NaP2SbS6 (P21), Ge_P (site 1 of 2), 1 in 8; r2SCAN+D3(BJ)-ATM (remark: doubtful: it includes the strain energy of another functional's geometry); substitution energy 1.18 eV
Ge8SSe3Te4 (Pm), neutral S-on-Ge antisite (site 4 of 8), 32-atom cell; DFT (LDA); computed gap between filled and empty levels 0.193 eV
TiRu2Ni3Al4, (110)-oriented slab, about 8 Å thick; DFT (LDA); density of states within about 0.2 eV of the Fermi level 0.640 states/eV per atom
Ti3FeS6 (P-31c), Fe_i[0], 40-atom cell, from the pure elements; MACE-MPA-0 (machine-learned potential); formation energy 0.43 eV
In3Ga2As5 (C2), (100)-oriented surface, 9.4 Å film; DFT-r2SCAN (remark: doubtful: the cells may differ in a second way, such as a distortion that only some of them made, so their differences needn't come from the stated change); ionization energy 5.09 eV
Zr2Ti2VC5 (R-3m), P_C (next to 3 Ti and 3 Zr), 1 in 20; DFT-PBEsol; density of states within about 0.4 eV of the Fermi level 0.273 states/eV per atom
ScZrN2 (R-3m), C substituting for N, 1 in 14; DFT-HSE06; density of states within about 0.4 eV of the Fermi level 0.185 states/eV per atom
MgZrSe2 (P63/mmc); DFT-r2SCAN; electron effective mass 0.59 electron masses
MgVO2 (I41/amd), Ti_V, 1 in 8; r2SCAN-L; net spin moment of the cell 1 μB; largest spin moment on one atom 2.463 μB
LaFAt2 (R3m); TM (remark: doubtful: it includes the strain energy of another functional's geometry); formation energy -2.52 eV per atom
AgAu3Sn (C2/c), (001) surface, 9.7 Å film; DFT-r2SCAN (remark: doubtful: the cells may differ in a second way, such as a distortion that only some of them made, so their differences needn't come from the stated change); density of states within about 0.2 eV of the Fermi level 0.281 states/eV per atom
Fe4NiAl5 (P4/mmm), (110) surface, 6.1 Å film; DFT-PBEsol; work function 4.84 eV
RuBiAs (P21/c), (010)-oriented surface, 9.7 Å film; DFT-HSE06; computed band gap 0.00 eV
Hf3TiC2N2 (C2/m); DFT-r2SCAN; density of states within about 0.4 eV of the Fermi level 0.252 states/eV per atom
rock-salt SrO (Fm-3m), Bi substituting for Sr, 1 in 16; DFT (LDA) (remark: doubtful); net spin moment of the cell 0.000 μB; largest spin moment on one atom 0.000 μB
MgAg5Ga6 (C2/m), (010)-oriented surface, 8.8 Å film; DFT-r2SCAN; surface energy 0.72 J/m²